| Crystal | Space group | Method | Result |
|---|---|---|---|
| Y2ScP3 | #139 | DFT-r2SCAN | ρλ along the worst axis 88.2 ×10⁻¹⁶ Ω m² |
| Y3Ni4Ge2Si2 | #71 | DFT-r2SCAN | lightness in the CIE L*a*b* color space 73; a* 2; b* (CIELAB color) -1; C* 2 |
| Ba2MnPd4As3 | #115 | DFT-r2SCAN | E_form -0.8 eV per atom |
| NiSbF | #59 | DFT-r2SCAN | stiffness coefficient c44 11.4 GPa; stiffness coefficient c55 27.6 GPa; stiffness coefficient c66 66.7 GPa |
| Sr6TiRu2O12 | #12 | DFT-r2SCAN | ΔE to next VB (same spin) 0.01 eV |
| Sr3Re2O9 | #166 | DFT-r2SCAN | real part of the relative permittivity at 633 nm 1.5; imaginary part of the dielectric function at 633 nm 0.09 |
| RaSrCaMoO6 | #216 | DFT-r2SCAN | electric field gradient Vzz at Ra 0.00 ×10²¹ V/m²; electric field gradient Vzz at Sr 0.00 ×10²¹ V/m²; electric field gradient Vzz at Ca 0.00 ×10²¹ V/m²; electric field gradient Vzz at Mo 0.00 ×10²¹ V/m²; electric field gradient Vzz at O 0.90 ×10²¹ V/m²; asymmetry parameter of the electric field gradient at O 0.42 |
| NiAu3Bi8 | #148 | r2SCAN+rVV10 | reflectance at a wavelength of 450 nm 67 %; reflectance at a wavelength of 550 nm 70 %; reflectance at a wavelength of 633 nm 69 %; reflectance at a wavelength of 650 nm 69 % |
| Cs2Ge3Br8 | #12 | r2SCAN+rVV10 | E_form -1.0 eV per atom |
| Pd4PtAu3 | #139 | DFT-r2SCAN | mean atomic volume 16 Å³/atom |
| Y3Pd2Si4 | #12 | DFT-r2SCAN | volume-normalised absorption cross-section of a small spherical particle in water over 400–700 nm 20 μm²/μm³; volume-normalised absorption cross-section of a small spherical particle in water over 700–1350 nm 6.4 μm²/μm³ |
| Y3ScPd12 | #123 | DFT-r2SCAN | electric field gradient Vzz at Sc -0.13 ×10²¹ V/m²; asymmetry parameter of the electric field gradient at Sc 0.00; abs(CQ) for Sc 0.703 MHz; frequency of the uppermost Sc NQR line 0.151 MHz |
| CaTa3S6 | P63/mcm | DFT-r2SCAN | ε2 at 0.5 eV excluding the intraband (Drude) term 0.59; ε2 at 0.75 eV excluding the intraband (Drude) term 0.00; ε2 at 1 eV excluding the intraband (Drude) term 0.00; ε2 at 1.25 eV excluding the intraband (Drude) term 0.00; ε2 at 1.5 eV excluding the intraband (Drude) term 0.00; ε2 at 2 eV excluding the intraband (Drude) term 1.5 |
| YHfPt4Si2 | #38 | DFT-r2SCAN | volume-normalised absorption cross-section of a small spherical particle in water over 400–700 nm 10 μm²/μm³; volume-normalised absorption cross-section of a small spherical particle in water over 700–1350 nm 4.6 μm²/μm³ |
| YBr2F | Immm | r2SCAN+rVV10 | hole mass along the b-axis 1.4 mₑ; mh* (∥ c) 3.1 mₑ; effective mass of holes in the a direction 3.7 mₑ |
| HfMnRuPt | #216 | DFT-r2SCAN | volume-normalised absorption cross-section of a small spherical particle in water over 400–700 nm 13 μm²/μm³; volume-normalised absorption cross-section of a small spherical particle in water over 700–1350 nm 5.0 μm²/μm³ |